Calculated properties

Task: estimate the r²SCAN result for YPtSb (F-43m).
Answer: formation energy -1.37 eV per atom